## Mo4Te7S (Cm)
rev-vdW-DF2 results
lattice constant a: 28.59 Å
lattice constant b: 3.486 Å
lattice constant c: 6.030 Å
density: 7.397 g/cm³
mean distance to the nearest neighbour: 2.651 Å
β of the conventional cell: 102.1 °

## PtCu4 (R-3m), +1.5% biaxial strain in the (0001) plane
r2SCAN meta-GGA results
density of states within about 0.2 eV of the Fermi level: 0.331 states/eV per atom
mean in-plane stress, positive in tension: 4.810 GPa

## ordered W0.5Mo0.5C (Pmm2), +1.6% [010] uniaxial strain, lateral dimensions fixed
GGA-PBE results
density of states within about 0.2 eV of the Fermi level: 0.192 states/eV per atom
mean Fermi velocity: 4.792 10⁵ m/s

## Sn2S3Se (P3m1), -0.75% biaxial strain in the (0001) plane
PET-OMAD-S+D3(BJ) (machine-learned potential) results
volume: 21.6 Å³ per atom

## AgCu (P4/mmm), -3% uniaxial strain parallel to [001]
DFT-LDA results
remark: doubtful: the k-mesh, or the interpolation on it, may be too coarse
energy relative to the unstrained cell: 3.316 meV/atom
uniaxial stress, positive in tension: -1.705 GPa

## CdZnSSe (P3m1), (0001)-plane biaxial strain: +1%
GGA-PBE results
lowest optical phonon at the zone centre (negative if imaginary): 45.84 cm⁻¹

## TaNbCN (P4/mmm)
revPBE results
density of states within about 0.2 eV of the Fermi level: 0.402 states/eV per atom
mean Fermi velocity: 8.624 10⁵ m/s

## ordered Zr1.5Ti1.5C2 (P3m1)
GGA-PBEsol results
formation energy: -0.72 eV per atom

## monoclinic NaOH
PET-OMAD-S (machine-learned potential) results
remark: without LO-TO splitting
highest zone-center phonon frequency: 3667 cm⁻¹

## Hf2PtZn (P4mm), lattice fixed to that of Ti2PtZn
LAK results
density of states within about 0.2 eV of the Fermi level: 0.481 states/eV per atom
mean Fermi velocity: 4.558 10⁵ m/s

## ordered InP0.5Sb0.5 (R3m)
GGA-PBE results
lattice constant a: 4.445 Å
lattice constant c: 21.89 Å
density: 5.086 g/cm³
mean distance to the nearest neighbour: 2.656 Å
shortest distance from P to its first shell of neighbours: 2.578 Å
longest distance from P to its first shell of neighbours: 2.675 Å

## Ru2Co3Au3 (P4mm)
MACE-MPA-0 (machine-learned potential) results
elastic constant C44: 63.89 GPa

## HfWO4 (P21/c), +1% [010] uniaxial strain, lateral dimensions fixed
DFT-LDA results
density of states within about 0.4 eV of the Fermi level: 0.558 states/eV per atom
energy relative to the unstrained cell: 0.986 meV/atom
uniaxial stress, positive in tension: 3.229 GPa

## langasite-type Sr3Ga3Si2TaO14
GGA-PBE results
remark: doubtful: it includes the strain energy of another functional's geometry
formation energy: -2.75 eV per atom

## KCaZrTaO6 (F-43m)
GGA-PBE results
calculated band gap: 2.76 eV

## ordered Si0.5Ge0.5 (R-3m)
GFN1-xTB (tight binding) results
remark: doubtful: the gap is so narrow that the bands may be crossed or inverted
calculated band gap: 0.11 eV
observed: Si0.5Ge0.5 (alloy, amorphous): optical gap = 1.43 eV (film, hydrogenated a-Si,Ge:H, about 50 at.% Ge, magnetron sputtered, Tauc plot)

## ordered ZnTe0.5Se0.5 (P-4m2), (100)-plane biaxial strain: +1%
HSE06@PBE results
calculated band gap: 1.58 eV
observed: unstrained ZnTe0.5Se0.5 (alloy, F-43m): band gap = 2.3 eV

## BaSrRuO4 (I4mm), (001)-plane biaxial strain: +1%
GGA-PBEsol results
strain normal to the (001) plane: -0.666 %

## Bi2Te3, freestanding sheet
MACE-MPA-0 (machine-learned potential) results
mean in-plane Young's modulus of the sheet: 45.89 N/m

## MoW3S2Se6, sheet, +1.5% biaxial strain in its plane
PW91 results
remark: doubtful
electron affinity: 3.86 eV

## TiVO4 (Cmmm), -1% uniaxial strain along [010]
MACE-MPA-0 (machine-learned potential) results
energy relative to the unstrained cell: 0.934 meV/atom
uniaxial stress, positive in tension: -2.866 GPa

## ScGaAl2N4 (Pm), strained +5.4% in shear between [001] and [010]
GGA-PBE results
mean electron effective mass: 0.31 electron masses

## ordered TiSi0.5Ge1.5 (P3m1), lattice fixed to that of Sn2SiGe3
optB88-vdW results
calculated band gap: 0.00 eV

## Sc2O3 (R-3c), lattice fixed to that of In2O3
GGA-PBEsol results
lowest optical phonon at the zone centre (negative if imaginary): 151.9 cm⁻¹
mean electronic relative permittivity: 4.865
observed: unstrained Sc2O3 (Ia-3): electronic permittivity = 3.96 (square of refractive index)